Simulation summary

Ni$_2$AgTe$_3$ (No. 164), neutral Ni self-interstitial, 36 atoms per supercell | optB86b-vdW | N(E) within ~0.4 eV of E$_F$ 0.425 states/eV per atom